Simulation summary

Q: What does rev-vdW-DF2 give for the reaction Mo(CH2CHCH2)Cp(CO)2* → Mo(CH2CHCH)Cp(CO)2* + H* on Mo(110) precovered with 1.7 (Cp) per nm² (A = 1.75 nm²) (remark: this method missed its lab check on clean surfaces' barriers; no saddle, as the path falls straight to the products)?
A: The peak energy of the proposed reaction pathway with respect to the gaseous reactant is -4.89 eV.

Task: estimate the optB88-vdW//rev-vdW-DF2 result for *SiH3CH3 → *SiH2CH3 + *H over Ru(0001) (remark: the same calculation in rev-vdW-DF2 missed its lab check; it probably has a faster way to split; no saddle was found on the path; a reactant or product has no intact minimum).
Answer: peak energy of the proposed reaction pathway with respect to the gaseous reactant -2.19 eV